Computed values

- O vacancy in the near-interface region of crystalline monoclinic HfO₂(001) on amorphous SiO₂, 6.2 Å into the amorphous SiO2 from interface 2, at a site bonded to 2 Si: DFT (r2SCAN) (remark: one site in one model; shallow levels aren't counted; includes a wider rearrangement of the stack) stable charge with the Fermi level at the VBM of monoclinic HfO2 2 e, stable charge with the Fermi level at the CBM of monoclinic HfO2 0.00 e